Computed values

Compound & Space group & Case & Functional & Result & lab value \\
\hline
Li3BiBr6 & C2/m & - & r²SCAN+rVV10 & density 4.52 g/cm³; energy above the convex hull of competing phases 7 meV per atom; cohesion energy 2.99 eV atom⁻¹ & - \\
Zr2CdN & P6_3/mmc, no. 194 & treated as non-magnetic & r2SCAN meta-GGA & density 7.31 g/cm³; cohesion energy 5.39 eV atom⁻¹; total DOS at the Fermi energy 0.366 per eV per atom & - \\
Pd5InSe2 & I4/mmm & - & rev-vdW-DF2 & density 9.12 g/cm³; energy above the convex hull of competing phases 6 meV per atom; total DOS at the Fermi energy 0.49 per eV per atom & - \\
Ag12Zn12In11RuSe36 & Cm & - & r²SCAN+rVV10 & density 5.68 g/cm³; energy above the convex hull of competing phases 54 meV per atom; cohesion energy 3.21 eV atom⁻¹; total DOS at the Fermi energy 0.00 per eV per atom & - \\
LuRuB2 & Pnma, no. 62 & - & DFT (PBEsol) & density 10.61 g/cm³; energy above the convex hull of competing phases -22 meV per atom; total DOS at the Fermi energy 0.60 per eV per atom & - \\
LiAu3Ga & P2_1/m, no. 11 & treated as non-magnetic & r2SCAN meta-GGA & density 13.10 g/cm³; cohesion energy 3.26 eV atom⁻¹; total DOS at the Fermi energy 0.278 per eV per atom & - \\
FeAsTe & P2_1/c, no. 14 & - & r²SCAN+rVV10 & density 8.08 g/cm³; energy above the convex hull of competing phases -17 meV per atom; cohesion energy 3.64 eV atom⁻¹ & density = 7.98 g/cm³ (arsenopyrite type, 298 K, X-ray density) \\
PbY16Zn7S32 & P-43m, no. 215 & - & r²SCANh & density 3.83 g/cm³; energy above the convex hull of competing phases 59 meV per atom & - \\